First-principles data

C2H8Cl2CuN4 (space group #15)
functional: r2SCAN+rVV10
shear modulus of elasticity: 6.9 GPa
Young's modulus (Y): 18.0 GPa
ν: 0.31
ρ: 1.99 g/cm^3
incompressibility K: 15.8 GPa
universal anisotropy index (5G_V/GR + KV/KR − 6): 1.7

C12H18Co3N4O18 (space group P-1)
functional: r2SCAN+U+rVV10
E_VBM − E_VBM(opposite spin): 0.18 eV
width of the fully spin-polarized energy window above the CBM: 0.01 eV

Co2BiRbCl8 (space group #148)
functional: r2SCAN+U+rVV10
mean Bader charge on rubidium atoms: 0.90 e
mean Bader charge on bismuth atoms: 1.78 e
mean Bader charge on cobalt atoms: 1.22 e
mean Bader charge on chlorine atoms: -0.64 e

NpSrK2S4 (space group #10)
functional: r2SCAN+rVV10
hole eff. mass (a direction): 0.96 m_0
effective mass of holes in the b direction: 5.0 m_0
hole effective mass perpendicular to the ab plane: 13 m_0

Rb3WCl2F6 (space group P-3m1)
functional: r2SCAN+U
E_hull: 26 meV/atom
ρ: 3.89 g/cm^3

InZn6Mg6 (space group #71)
functional: r2SCAN meta-GGA
mean Bader atomic volume of magnesium: 8.2 Å³
mean Bader atomic volume of zinc: 26.0 Å³
mean Bader atomic volume of indium: 34.5 Å³

K2S5 (space group P212121)
functional: r2SCAN+rVV10
hole eff. mass (a direction): 2.5 m_0
effective mass of holes in the b direction: 3.0 m_0

K2Cs2OBr2 (space group #139)
functional: r2SCAN+rVV10
principal EFG component Vzz at the Br site: -1.29 ×10²¹ V/m²
bromine electric field gradient (EFG) asymmetry parameter: 0.00
absolute value of the nuclear quadrupole coupling constant of bromine: 9.60 MHz
highest NQR transition frequency for Br: 4.80 MHz

Al4Y5La (space group #123)
functional: r2SCAN meta-GGA
distance between the nearest yttrium and aluminum atoms: 3.11 angstrom
smallest lanthanum–lanthanum separation d_min: 3.59 angstrom

Mg2LaBa (space group #25)
functional: r2SCAN meta-GGA
optical absorption per unit volume of a small spherical particle in water between 400 and 700 nm: 26 μm²/μm³
optical absorption per unit volume of a small spherical particle in water between 700 and 1350 nm: 6.5 μm²/μm³

Ca2CuO2F2 (space group I4/mmm)
functional: r2SCAN+U
formation enthalpy: -3.0 eV/atom

LaMgAl4 (space group P6/mmm)
functional: r2SCAN meta-GGA
CIELAB lightness L*: 84
a*: 2
CIE b*: 1
C* (CIELAB color): 3

ordered CdSe0.25S0.75 (space group #31)
functional: r2SCAN+rVV10
me* along c: 0.14 m_0
electron mass parallel to the a-axis: 0.15 m_0
conduction-band effective mass along b: 0.15 m_0

TlCs4Cl6 (space group #148)
functional: r2SCAN+rVV10
E_hull: 23 meV/atom
atomization energy per atom: 3.21 eV/atom
ρ: 3.88 g/cm^3
formation energy with SOC: -1.988 eV/atom

Pd3Sr3Sb (space group #63)
functional: r2SCAN meta-GGA
CIELAB lightness L*: 73
a*: 0.00
CIE b*: 2
C* (CIELAB color): 2

C6H15Cl3N3Sc (space group #11)
functional: r2SCAN+rVV10 shifted to the HSE06 gap
principal refractive index at 589 nm (axis inclined 27° to c): 1.61
principal refractive index at 589 nm (57° from a): 1.65
index of refraction along b at a wavelength of 589 nm: 1.65